When orthorhombic Ga5Sn (No. 71) is calculated with r²SCAN, the average Ga Bader charge is -0.03 e and the average Sn Bader charge is 0.14 e.